DFT results

Crystal; Case; Theory; Density of states within about 0.2 eV of the Fermi energy [states/eV per atom]
SnSTe; two-dimensional crystal; DFT-PBEsol; 0.593